Simulation summary

In experiments on unstrained SiO2 (quartz, P3121), the band gap is 9.0 eV (approximate). When SiO2 in P6222 (+1% uniaxial strain along [0001], other dimensions held) is calculated with DFT-HSE06, the calculated band gap is 7.46 eV.
When Zn3SSeTe in P3m1 is calculated with Stillinger-Weber (force field), the lowest q = 0 optical phonon frequency ν<sub>opt</sub> (minus sign if imaginary) is 63.98 cm⁻¹.
When AuCuBi in #129 is calculated with PET-OMat-S (machine-learned potential) (remark: doubtful: it relaxed to a cell whose proportions differ from the given one's by over 8%), the volume per atom is 20.2 A^3/atom.
When MoSSe in #164 (25% unlike-species pairs, P-3m1 ordering) is calculated with GFN1-xTB (tight binding) (remark: doubtful: it relaxed to a cell whose proportions differ from the given one's by over 8%), the volume per atom is 19.0 A^3/atom.
When AlV in #187 is calculated with DFT-PBEsol, the electronic density of states near the Fermi level (within about 0.2 eV) is 0.683 states/eV per atom.
When Ni<sub>6</sub>SbTe<sub>2</sub> in #107 (applied [001]–[100] shear of +1.12%) is calculated with DFT-PBEsol, the average nearest-neighbor distance is 2.516 Å, the min. Te–1NN distance is 2.462 Å and the maximum first-shell bond length around tellurium is 2.665 Å.
We ran DFT-PBEsol on Li<sub>2</sub>FeNiO<sub>4</sub> in #119 and found that its a is 4.006 Å, its cell parameter along the c axis is 8.122 Å, its calculated density is 4.903 g/cm3, its average nearest-neighbor distance is 1.915 Å, its min. Li–1NN distance is 2.007 Å and its maximum first-shell bond length around lithium is 2.197 Å.
When GeSi3O8 in C2 (-1.5% biaxial strain in the (001) plane) is calculated with DFT-PBEsol, the a is 7.001 Å, the lattice constant b is 6.997 Å, the cell parameter along the c axis is 6.996 Å, the calculated density is 2.761 g/cm3, the average nearest-neighbor distance is 1.634 Å and the min. O–1NN distance is 1.620 Å.
We ran PET-MAD-S 1.6 (machine-learned potential) on TiTaAl<sub>6</sub> in #65 (under biaxial strain of -1.5% in the (001) plane) and found that its energy relative to the unstrained structure is 6.414 meV/atom and its average in-plane stress (tensile positive) is -4.607 GPa.
When GeSi2O6 in C2 (+1% biaxial strain in the (001) plane) is calculated with DFT-PBEsol, the energy relative to the unstrained structure is 0.292 meV/atom and the average in-plane stress (tensile positive) is 0.717 GPa.
When CdHg3Se4 in P-43m is calculated with PET-MAD-S 1.6 (machine-learned potential), the volume per atom is 29.6 A^3/atom.
We ran DFT-HSE06 on SrCoOTe in #63 and found that its largest local magnetic moment (spin contribution) is 0.690 μB.
We ran PET-OMAD-S+D3(BJ) (machine-learned potential) on Al<sub>4</sub>SbAs<sub>3</sub> in #215 (under biaxial strain of +0.75% in the (001) plane) (remark: without LO-TO splitting) and found that its highest optical phonon frequency at Γ is 383 cm⁻¹.
We ran DFT-PBE on Fe<sub>6</sub>PtPd<sub>5</sub> in #123 ([100] axis strained uniaxially by -2.4%) and found that its net magnetization is 1.62 μ_B/atom.
When HgAlO<sub>2</sub> in #166 (at 8 GPa) is calculated with DFT-PBEsol, the a is 2.841 Å, the cell parameter along the c axis is 18.84 Å, the calculated density is 9.819 g/cm3, the average nearest-neighbor distance is 2.108 Å, the min. Al–1NN distance is 1.903 Å and the maximum first-shell bond length around aluminum is 1.903 Å.
In the lab, unstrained BeO (P63mc) shows a static permittivity of 6.4 (ceramic, 298 K). When bromellite (beryllia) ([11-20] axis strained uniaxially by +3%) is calculated with DFT-PBEsol, the static dielectric constant is 7.3.